First-principles data

compound	case	method	remark	result
Si replacing Ti in the TiN(001) / a-Al₂O₃ / TiN(001) stack with 5.2 O atoms per nm² in excess	interface #1, 1.0 Å from the electrode's outermost atomic layer, first shell of 5 N and 1 O, 8.6×10¹³/cm²	LAK	one site in one model; the defect moves or rebonds away from this site; not checked against measurements	E_form at the electrode EF (vs. Si and hcp Ti) 3.17 eV
W-for-Mo substitution in a metal-insulator-metal structure (Mo(110) electrodes, amorphous Al₂O₃, 6.2 excess O per nm²)	at interface 1 in the electrode's terminating plane, bound to 6 Mo + 3 O, defect density 8.9×10¹³ per cm²	GGA-PBEsol	one site in one model; not checked against measurements	formation energy at the electrode's Fermi level (against bcc W and bcc Mo) 0.23 eV